Simulation summary

| Formula | Space group | Case | Functional | Remark | Result | expt. |
|---|---|---|---|---|---|---|
| CaPdAg<sub>4</sub> | F-43m | -1% equibiaxial strain in (111) | PBEsol | - | lowest optical-branch frequency at the BZ center (negative for an imaginary mode) 30.98 cm^-1 | - |
| WC-type niobium(III) nitride | P-6m2 | - | LDA | - | electronic DOS in a window of about ±0.2 eV centered on the Fermi energy 0.128 states/eV per atom | - |
| V<sub>3</sub>Se<sub>2</sub> | I4/mmm | - | HSE06 | doubtful: it includes the strain energy of another functional's geometry | E<sub>f</sub> -0.63 eV per atom | - |
| In<sub>2</sub>Ga<sub>2</sub>N<sub>3</sub>As | Cm | - | r2SCAN | - | electronic DOS in a window of about ±0.4 eV centered on the Fermi energy 0.103 states/eV per atom | - |
| NbMo<sub>5</sub>PtAl | Pmm2 | - | PBEsol | - | ρ(300 K) 76.3 μΩ cm | - |
| SnCGeSi<sub>5</sub> | Pmm2 | +4.5% shear, axes [001] and [010] | HSE06 | - | electronic DOS in a window of about ±0.2 eV centered on the Fermi energy 0.050 states/eV per atom; strain energy 9.171 meV/atom; shear stress τ 3.425 GPa | - |
| Cu<sub>3</sub>ZnGa<sub>2</sub> | P4/mmm | - | HSE06 | - | electronic DOS in a window of about ±0.2 eV centered on the Fermi energy 0.187 states/eV per atom | - |
| 21R-carborundum | - | uniaxial strain ε = +2.4% along [1-100] | DSH | - | calculated minimum vertical band gap 4.123 eV | unstrained SiC (3C, F-43m): smallest direct gap = 5.8 eV (X5v-X1c critical point transition, assigned with band calculation, reflectivity) |